Computed values

When Zn4Si3GeAs8 (C2) is calculated with HSE06 hybrid DFT (remark: doubtful: it includes the strain energy of another functional's geometry), the mixing enthalpy with respect to Ama2 ZnGeAs2 and Ama2 ZnSiAs2 is -4.557 meV per atom.